Simulation summary

| Compound | Symmetry | System | Method | Remark | Result |
|---|---|---|---|---|---|
| MgHgI₂ (112̄0) surface | R3̄m | 10.2 Å film | HSE06 | - | surface energy 0.10 J/m2 |
| Fe4CoGa2 | R-3m | Os substituting for Fe (next to 3 Co, 7 Fe and 4 Ga), 1 in 16 | PBEsol | - | substitution energy 0.46 eV |
| TaIrCo₄ | F4̄3m | neutral cobalt monovacancy, 24-atom cell | HSE06 | - | largest spin moment on one atom 2.186 μB |
| A15 Nb₃Sn | - | arsenic-on-niobium substitution, 1 in 24 | BLYP | - | density of states within about 0.4 eV of the Fermi level 0.975 states/eV per atom |
| FePt₅Zn₄ (110) surface | P4/mmm | 7.9 Å film | HSE12 | doubtful: it includes the strain energy of another functional's geometry | surface energy 1.78 J/m2 |
| monoclinic CoGeO₃ (001) surface | - | 9.9 Å film | r2SCAN | - | ionization energy 5.79 eV |
| Co₂Pt₂Ni₇ | C2/m | - | PBEsol | - | net magnetic moment 0.78 μB/atom |
| Ag₄In₄Se₃S₅ | P1 | - | r2SCAN | - | formation energy -0.56 eV/atom |